Calculations on (PH4)Br·3HF (R3) with r2SCAN, static, by perturbation theory yield a powder-averaged static d of 2.77 pm/V and a largest static d for like polarisations of 4.08 pm/V. With Boltzmann equation in PET-MAD, on a structure that the potential relaxed and DFT didn't, we obtain for Lu2O2S (P-3m1) (temperature: 300, grain: 20) a mean lattice thermal conductivity at 300 K by the Boltzmann equation in a learned potential of 14.75 W/(m K), a lattice thermal conductivity in its best direction at 300 K by the Boltzmann equation in a learned potential of 16.95 W/(m K), a lattice thermal conductivity in its worst direction at 300 K by the Boltzmann equation in a learned potential of 10.34 W/(m K), a ratio of the best direction's lattice thermal conductivity to the worst's at 300 K by the Boltzmann equation in a learned potential of 1.64, a mean lattice thermal conductivity with one isotope of each element at 300 K by the Boltzmann equation in a learned potential of 14.79 W/(m K) and a mean width of the phonons, as a share of their frequency, at 300 K by the Boltzmann equation in a learned potential of 1.20 %.